{"compound": "Pt3Pd2 intermetallic", "space_group": "C2/m, No. 12", "system": "point defect Ni_Pd, 1 in 12", "method": "r2SCAN+rVV10", "remark": "doubtful: it includes the strain energy of another functional's geometry", "substitutional energy [eV]": -0.1}
{"compound": "Zr3PtS4Te4", "space_group": "Pm, No. 6", "system": "point defect Cl_S (site 1 of 4), 1 in 8", "method": "MACE-MPA-0 (machine-learned potential)", "remark": "doubtful: it includes the strain energy of another functional's geometry", "substitutional energy [eV]": -0.7}